orthorhombic MnFeSn in Cmcm | r²SCAN | atomic volume: 16 Å^3/atom
monoclinic PtGaSbS6 in P2/c, ISPIN = 1 | r2SCAN+rVV10 | enthalpy of formation: -0.4 eV per atom
monoclinic Tm2Ge3Te6 in C2 | r2SCAN+rVV10 | enthalpy of formation: -0.7 eV per atom
monoclinic ordered In0.5Ga2.5N2 in Cm | r²SCAN | density: 6.24 g/cc | decomposition energy (negative if stable): 396 meV/atom | E_coh: 3.70 eV per atom
orthorhombic Sc3MgSi in Cmcm | r²SCAN (remark: the magnetic order is undecided) | net magnetization: 0.3 μB/atom
monoclinic Cr2GeTe3 in P2_1/m | r2SCAN+rVV10 | density: 6.24 g/cc | decomposition energy (negative if stable): 28 meV/atom | E_coh: 3.53 eV per atom | DOS at the Fermi level: 0.23 per eV per atom
orthorhombic Pt2InGe in Pmn2_1 | r²SCAN | elastic shear modulus: 46 GPa | Young's modulus: 124 GPa
Cr2Ru3Al in P-3m1, (11-21) surface | PBEsol | specific surface energy: 2.9 J/m^2